First-principles data

Within HSE, NaScSnO₄ (Pmc2₁) is found to have a total magnetic moment per atom of 0.00 μB/atom.
RbLaSe₄ (P4/nbm) was studied in HSE, where its computed minimum direct band gap equals 2.27 eV, its D_calc equals 4.90 g cm⁻³ and its ΔE vs. competing phases equals -10 meV per atom.
La₆Ga₁₁TaO₂₈ (C2) was studied in r²SCAN, where its bulk modulus B0 equals 138 GPa.
Within an optimally tuned hybrid (PBE-based), Cu₂ZnSiTe₂S₂ (C2) is found to have a tuned fraction of short-range exact exchange of 31.5 % and a Wannier function spread (tuning orbital) of 3.13 Å².